formula & symmetry & system & theory & remark & formation energy [eV] \\
\hline
ordered In1.5Al0.5O3 & R3 & neutral In-site vacancy (V_In) (site 3 of 3), 40-site supercell, all Δμ = 0 relative to the elemental phases & GGA-PBE & - & 7.81 \\
Bi3SbTe6 & - & neutral Sb-on-Bi antisite defect (Sb_Bi) (site 2 of 3) in a sheet, 20-site supercell, all Δμ = 0 relative to the elemental phases & GGA-PBEsol & doubtful: it includes the strain energy of another functional's geometry & 0.31 \\
PtZrS2Se2 & P3m1 & neutral Se-on-Pt antisite defect (Se_Pt), 24-site supercell, all Δμ = 0 relative to the elemental phases & DFT-LDA & doubtful: it includes the strain energy of another functional's geometry & 1.59 \\
Cd2PCl & R3m & neutral Cl-site vacancy (V_Cl), 28-site supercell, all Δμ = 0 relative to the elemental phases & GGA-PBE & doubtful: it includes the strain energy of another functional's geometry & 2.32 \\
ordered TaW0.5Mo0.5S4 & Pmm2 & neutral O interstitial defect (O_i), 24-site supercell, all Δμ = 0 relative to the elemental phases & GGA-PBE & doubtful: it includes the strain energy of another functional's geometry & -0.18 \\
ordered Cd0.6Hg0.4S0.8Se0.2 & Cm & neutral Cu interstitial defect (Cu_i), 30-site supercell, all Δμ = 0 relative to the elemental phases & PBE+D4 & doubtful: it includes the strain energy of another functional's geometry & 1.15 \\
Ge2SiN4 & Cc & neutral N self-interstitial (N_i), 28-site supercell, all Δμ = 0 relative to the elemental phases & GGA-PBEsol & - & 3.55 \\
MoWTa & I4mm & neutral Ta-site vacancy (V_Ta), 27-site supercell, all Δμ = 0 relative to the elemental phases & GGA-PBEsol & - & 5.11 \\
TiHfN & Pmn21 & neutral Ti-site vacancy (V_Ti), 24-site supercell, all Δμ = 0 relative to the elemental phases & MACE-MPA-0 (machine-learned potential) & - & 3.38 \\
WMo2VS8 & Cm & neutral W-on-Mo antisite (site 1 of 2), 24-atom cell, from the pure elements & PBE+D3(BJ) & - & 0.14 \\
zinc-blende GaAs & F-43m & neutral Ga vacancy, 32-atom cell, As-rich & GGA-PBEsol & - & 2.74 \\
Zr2CN & P4/mmm & neutral N-on-C antisite defect (N_C), 32-site supercell, all Δμ = 0 relative to the elemental phases & MACE-MPA-0 (machine-learned potential) & - & -1.73 \\